When a surface Mo atom (bonded to 2 O and 10 Mo, and to N of the adsorbate; 1.1 Å below the adsorbate-free surface's top heavy atom) beside intact adsorbed benzotriazole on Mo(110)-(2×1) with 0.5 ML of O in threefold hollow sites (coverage 0.89 per nm²) is calculated with r2SCAN ΔSCF on r2SCAN+rVV10 geometries (remark: its lab check passed, but had no case like this), the Mo 3d5/2 XPS peak position on a Fermi-referenced binding-energy scale calibrated with one measured line is 228.40 eV, the Mo 3d5/2 relative binding energy (substrate line set to zero) is 0.50 eV, the initial-state contribution to the substrate-referenced molybdenum 3d5/2 binding-energy shift is 0.57 eV and the screening component of the substrate-referenced molybdenum 3d5/2 binding-energy shift is -0.07 eV.